Q: What does DFT-PBE give for AlBNP [P3m1]?
A: The volume is 11.6 Å³/atom.